Task: estimate the r2SCAN, from the elastic constants result for Ni3CuO4 [#221].
Answer: longitudinal sound speed of a polycrystal 6.90 km/s, shear sound speed of a polycrystal 3.53 km/s and Debye temperature from the elastic constants 564 K

Task: estimate the r2SCAN, from the elastic constants result for V2O5 [Pmc21].
Answer: longitudinal sound speed of a polycrystal 4.45 km/s, shear sound speed of a polycrystal 2.66 km/s and Debye temperature from the elastic constants 343 K

Task: estimate the r2SCAN, from the elastic constants result for hexagonal La2O2S.
Answer: longitudinal sound speed of a polycrystal 5.53 km/s, shear sound speed of a polycrystal 3.04 km/s and Debye temperature from the elastic constants 371 K

Q: What does r2SCAN+rVV10, from the elastic constants give for LiSi2P5 [#12]?
A: The longitudinal sound speed of a polycrystal is 5.01 km/s, the shear sound speed of a polycrystal is 3.08 km/s and the Debye temperature from the elastic constants is 314 K.

Task: estimate the r2SCAN, from the elastic constants result for BeZnB2O5 [#14].
Answer: longitudinal sound speed of a polycrystal 7.09 km/s, shear sound speed of a polycrystal 4.07 km/s and Debye temperature from the elastic constants 615 K

Task: estimate the r2SCAN, from the elastic constants result for PdPb [P63/mmc].
Answer: longitudinal sound speed of a polycrystal 3.24 km/s, shear sound speed of a polycrystal 1.41 km/s and Debye temperature from the elastic constants 164 K

Task: estimate the r2SCAN, from the elastic constants result for MgCa3Li8F16 [#129].
Answer: longitudinal sound speed of a polycrystal 6.76 km/s, shear sound speed of a polycrystal 3.88 km/s and Debye temperature from the elastic constants 588 K

Q: What does r2SCAN, from the elastic constants give for Ta2AgRbO6 [#225]?
A: The longitudinal sound speed of a polycrystal is 6.69 km/s, the shear sound speed of a polycrystal is 3.80 km/s and the Debye temperature from the elastic constants is 534 K.